Within Stillinger-Weber (force field), ZnS (P63mc) (+1% biaxial strain in the (0001) plane) is found to have an energy relative to the unstrained cell of 1.147 meV/atom and a mean in-plane stress, positive in tension of 0.920 GPa.

copper manganese antimonide (CuMnSb) (I-4m2) (biaxial ε∥ = +2%, (001) plane) was studied in MACE-MPA-0 (machine-learned potential), where its energy relative to the unstrained cell equals 4.099 meV/atom and its mean in-plane stress, positive in tension equals 1.710 GPa.

lithium strontium aluminum telluride (Li3SrAlTe4) (P-43m) (biaxial ε∥ = -1%, (001) plane) was studied in PET-OMat-S (machine-learned potential), where its energy relative to the unstrained cell equals 0.978 meV/atom and its mean in-plane stress, positive in tension equals -0.495 GPa.

hafnium zirconium molybdenum nitride (Hf2Zr3MoN6) (Cm) (biaxial ε∥ = -1.5%, (100) plane) was studied in PET-OMat-S (machine-learned potential), where its energy relative to the unstrained cell equals 7.830 meV/atom and its mean in-plane stress, positive in tension equals -7.378 GPa.

Within revPBE, cubic BZO (Pm-3m) (ε = +2.4% along [111], all other strain components zero) is found to have an energy relative to the unstrained cell of 6.880 meV/atom and a uniaxial stress, positive in tension of 5.932 GPa.

NaLiIr2O4 (P2/m) (-1.2% biaxial strain in the (010) plane) was studied in DFT-PBE, where its energy relative to the unstrained cell equals 2.399 meV/atom, its mean in-plane stress, positive in tension equals -2.789 GPa and its hole mass (harmonic mean over directions) equals 2.668 m_e.

WMoS2Se2 (P-6m2) (-4.5% biaxial strain in the (0001) plane) was studied in GFN1-xTB (tight binding), where its energy relative to the unstrained cell equals 48.92 meV/atom and its mean in-plane stress, positive in tension equals -10.37 GPa.

cerium palladium silicide (CePd2Si2) (I4/mmm) (biaxial ε∥ = -2.4%, (001) plane) was studied in LDA (VWN) (remark: doubtful: it includes the strain energy of another functional's geometry), where its energy relative to the unstrained cell equals 4.656 meV/atom.

orthorhombic tridymite (SiO2) (C2221) (+1.5% uniaxial strain along [010]) was studied in DFT-PBEsol, where its energy relative to the unstrained cell equals 0.693 meV/atom and its uniaxial stress, positive in tension equals 0.991 GPa.

Within MACE-MPA-0 (machine-learned potential), YInGa2Al2P6 (Cm) (biaxial ε∥ = -0.8%, (010) plane) is found to have an energy relative to the unstrained cell of 1.199 meV/atom and a mean in-plane stress, positive in tension of -1.028 GPa.

Within PET-OMat-S (machine-learned potential), Ti2CN (P4/mmm) (ε = +2% along [100], all other strain components zero) is found to have an energy relative to the unstrained cell of 5.600 meV/atom and a uniaxial stress, positive in tension of 9.007 GPa.

niobium vanadium sulfide (Nb3V3S8) (Pm) (biaxial ε∥ = -1.2%, (100) plane) was studied in MACE-MPA-0 (machine-learned potential), where its energy relative to the unstrained cell equals 2.702 meV/atom and its mean in-plane stress, positive in tension equals -2.029 GPa.

Within MACE-MPA-0 (machine-learned potential), GdH3O3 (P63/m) (-1% biaxial strain in the (0001) plane) is found to have an energy relative to the unstrained cell of 0.496 meV/atom and a mean in-plane stress, positive in tension of -0.837 GPa.

HfO2 (P42/nmc) (+2.4% uniaxial strain along [001]) was studied in DFT-PBEsol, where its energy relative to the unstrained cell equals 5.405 meV/atom and its uniaxial stress, positive in tension equals 6.795 GPa.

zinc-blende gallium(III) nitride (F-43m) (biaxial ε∥ = +2.4%, (110) plane) was studied in GFN1-xTB (tight binding), where its energy relative to the unstrained cell equals 8.920 meV/atom and its mean in-plane stress, positive in tension equals 4.434 GPa.

WMo3 (P2/m) (+3% biaxial strain in the (001) plane, other dimensions held) was studied in PET-MAD-S 1.6 (machine-learned potential), where its energy relative to the unstrained cell equals 40.34 meV/atom and its mean in-plane stress, positive in tension equals 13.45 GPa.

Within CHGNet 0.3.0 (machine-learned potential), tin silicide (SnSi7) (Amm2) (biaxial ε∥ = -1%, (001) plane) is found to have an energy relative to the unstrained cell of 0.802 meV/atom and a mean in-plane stress, positive in tension of -0.581 GPa.

CuAu-I-type Ga2SbAs (biaxial ε∥ = +1.5%, (100) plane) was studied in PET-OMAD-S+D3(BJ) (machine-learned potential), where its energy relative to the unstrained cell equals 4.258 meV/atom and its mean in-plane stress, positive in tension equals 1.809 GPa.

nevskite (bismuth monoselenide) (P-3m1) (biaxial ε∥ = +0.8%, (0001) plane) was studied in PET-MAD-S 1.6+D3(BJ) (machine-learned potential), where its energy relative to the unstrained cell equals 0.672 meV/atom and its mean in-plane stress, positive in tension equals 0.450 GPa.

Zn2AsBr (R3m) (shear strain of +0.75% between the [0001] and [1-100] directions) was studied in PET-OMat-S (machine-learned potential) (remark: doubtful: it relaxed to a cell whose proportions differ from the given one's by over 8%), where its energy relative to the unstrained cell equals 0.732 meV/atom and its shear stress equals -0.005 GPa.

Within rVV10, hexagonal boron nitride (uniaxial strain ε = -0.75% along [1-100]) is found to have an energy relative to the unstrained cell of 1.348 meV/atom and a uniaxial stress, positive in tension of -6.220 GPa.

Within DFT-PBE, gallium aluminum nitride (Ga3AlN4) (P-43m) (uniaxial strain ε = -1% along [111]) is found to have an energy relative to the unstrained cell of 1.322 meV/atom and a uniaxial stress, positive in tension of -3.573 GPa.

Within vdW-DF-cx, Sn3SiO8 (R-3) (ε = +3% along [11-20], all other strain components zero) is found to have an energy relative to the unstrained cell of 10.64 meV/atom and a uniaxial stress, positive in tension of 10.43 GPa.

wurtzite cadmium(II) sulfide (biaxial ε∥ = +1.2%, (11-20) plane) was studied in Stillinger-Weber (force field), where its energy relative to the unstrained cell equals 2.953 meV/atom and its mean in-plane stress, positive in tension equals 1.537 GPa.

ScGe2SbS5 (P3m1) (biaxial ε∥ = +1%, (0001) plane) was studied in rev-vdW-DF2, where its energy relative to the unstrained cell equals 1.469 meV/atom and its mean in-plane stress, positive in tension equals 1.179 GPa.

CdZnSn4O10 (Amm2) (+2% biaxial strain in the (010) plane, other dimensions held) was studied in DFT-PBEsol, where its energy relative to the unstrained cell equals 10.21 meV/atom and its mean in-plane stress, positive in tension equals 6.287 GPa.

Within rev-vdW-DF2, rhombohedral Pb3P2O8 (biaxial ε∥ = +1%, (11-20) plane) is found to have an energy relative to the unstrained cell of 0.393 meV/atom and a mean in-plane stress, positive in tension of 0.725 GPa.

Within EAM (force field), the Fe-Pt-Ni compound Fe7Pt8Ni (Cmmm) (biaxial ε∥ = -2%, (001) plane) is found to have an energy relative to the unstrained cell of 9.034 meV/atom and a mean in-plane stress, positive in tension of -5.566 GPa.

magnesium zinc oxide (Mg3ZnO4) (R-3m) (uniaxial strain ε = -1% along [11-20]) was studied in DFT-r2SCAN, where its energy relative to the unstrained cell equals 0.883 meV/atom and its uniaxial stress, positive in tension equals -3.044 GPa.

Within rigid-ion Morse (force field), theta-Al2O3 (C2/m) (-2% uniaxial strain along [001]) is found to have an energy relative to the unstrained cell of 2.764 meV/atom and a uniaxial stress, positive in tension of -4.955 GPa.

Y2OTe2 (P-6m2) (uniaxial strain ε = -2% along [0001]) was studied in AM05, where its energy relative to the unstrained cell equals 6.076 meV/atom and its uniaxial stress, positive in tension equals -3.611 GPa.

NaLiO8Cl2 (Amm2) (biaxial ε∥ = -2.4%, (100) plane) was studied in PET-OMat-S (machine-learned potential), where its energy relative to the unstrained cell equals 2.428 meV/atom and its mean in-plane stress, positive in tension equals -1.313 GPa.